We ran HSE06 on BiCa4Se2I [I4/mmm] and found that its volume is 30.5 Å³ per atom.
When PbCs2ClI3Br2 [Fmm2] is calculated with PBEsol, the volume is 39.3 Å³ per atom.
When Tl3SeCl [C2/m] (on the lattice of Tl3SCl) is calculated with r2SCAN+rVV10 (remark: without LO-TO splitting), the highest zone-center phonon frequency is 166 cm⁻¹.
When GaAgPtPd [I4/mmm] (+2% biaxial strain in the (001) plane, other dimensions held) is calculated with vdW-DF-cx, the theoretical band gap is 0.00 eV.
When Cd2LaMg [R-3m] (on the lattice of MgLaAg2) is calculated with PBEsol, the resistivity times mean free path, ρλ (along c) is 11.97 10⁻¹⁶ Ω m².
When MgPb6Se7 [I4/mmm] is calculated with PBEsol, the theoretical band gap is 0.41 eV.
We ran r²SCAN on In4As2NP [Cm] (+1% uniaxial strain along [001]) and found that its lattice constant a is 15.08 Å, its lattice constant b is 4.074 Å, its lattice constant c is 7.137 Å, its density is 5.605 g/cm³, its mean distance to the nearest neighbour is 2.395 Å and its shortest distance from As to its first shell of neighbours is 2.562 Å.
When SnGaZn2Au4La2 [C222] is calculated with PBEsol, the volume is 21.2 Å³ per atom.
We ran PET-OMAD-S (machine-learned potential) on GaIr2Sr2Si [P4mm] and found that its elastic constant C44 is 23.86 GPa, its Poisson's ratio (Hill average) is 0.152, its longitudinal speed of sound in a polycrystal is 3.068 km/s, its transverse speed of sound in a polycrystal is 1.966 km/s and its elastic Debye temperature is 227.0 K.
We ran OFR2 on ordered NiGa0.25Al0.75 [P4/mmm] and found that its theoretical band gap is 0.00 eV.
We ran optPBE-vdW on GaV [P2_1/m] and found that its theoretical band gap is 0.00 eV. In the lab, GaV (phase not stated) shows a band gap of 0 eV (a metal, no gap).
When In6N3PAs2 [P31m] (at 6 GPa) is calculated with HSE06, the density of states within about 0.4 eV of the Fermi level is 0.094 states/eV per atom.
We ran r2SCAN+D3(BJ)-ATM on ScMgNO [Pmma] and found that its hole mass (harmonic mean over directions) is 0.575 m_e.
When Ni5Sn [Cmmm] is calculated with LDA, the formation energy is -0.07 eV per atom.
When BiBa2I [R-3m] is calculated with GW (G0W0 from r2SCAN), the theoretical smallest direct gap is 1.874 eV.
When ZnCdGeO4 [Imma] is calculated with r²SCAN (remark: doubtful: two programs disagree under PBEsol), the hole mass (harmonic mean over directions) is 1.510 m_e.
When ZnAgMg2Ba [I4mm] is calculated with HSE06, the lowest optical phonon at the zone centre (negative if imaginary) is 78.76 cm⁻¹.
We ran PBEsol on TiGe [Cmcm] (on the lattice of ZrGe) (remark: without LO-TO splitting) and found that its highest zone-center phonon frequency is 242 cm⁻¹.
We ran r2SCAN+D3(BJ)-ATM on Pd2Zr [I4/mmm] and found that its theoretical band gap is 0.00 eV.
When GaSc2P [R-3m] is calculated with PBEsol (remark: without LO-TO splitting), the highest zone-center phonon frequency is 343 cm⁻¹.
When PbHg3TeSe3 [Cm] is calculated with PET-OMat-S (machine-learned potential), the volume is 34.2 Å³ per atom.
We ran HSE06+D3(BJ) on SnTi4GeAs2Te4 [I-42m] (at 6 GPa) and found that its volume is 18.0 Å³ per atom.
When CaLiCO3F [P-6m2] is calculated with r²SCAN, the formation energy is -2.49 eV per atom.
We ran OFR2 on Ga3InAsP3 [R3m] and found that its theoretical band gap is 0.90 eV.
When H2Br3 [Fdd2] is calculated with rVV10 (remark: without LO-TO splitting), the highest zone-center phonon frequency is 4286 cm⁻¹.
When TiW3CN3 [Amm2] is calculated with HSE06, the volume is 9.9 Å³ per atom.
When ordered Mg0.2Cd0.8Se [R3m] is calculated with PBEsol, the volume is 27.7 Å³ per atom.
When RhTeS2 [C2/m] is calculated with N12, the bulk modulus is 96 GPa.
We ran LDA on NiCdGa [Amm2] and found that its theoretical band gap is 0.00 eV.
We ran PBEsol on Zn2CdMg2O5 [R-3m] (remark: without LO-TO splitting) and found that its highest zone-center phonon frequency is 601 cm⁻¹.
When In2Sb2Te3SSe2 [Pm] is calculated with r2SCAN+D3(BJ) (remark: doubtful: the cell and its end members may not have kept one structure), the energy of mixing from InSbS2Se and InSbTe2Se in the P21/m structure is 27.86 meV/atom.
We ran HSE06 on Al3NP2 [P3m1] and found that its theoretical band gap is 0.92 eV.